First-principles data

VRuIr<sub>2</sub>O<sub>8</sub> (Immm, No. 71) by LDA+SOC -> DOS within ~0.4 eV of E<sub>F</sub> 0.551 states/eV per atom, maximum local spin moment 0.551 Bohr magnetons, max. abs. orbital moment on a single atom 0.028 Bohr magnetons
ordered La<sub>2</sub>GaSn<sub>1.5</sub>Ge<sub>1.5</sub> (C2, No. 5) by r²SCAN -> DOS within ~0.4 eV of E<sub>F</sub> 0.446 states/eV per atom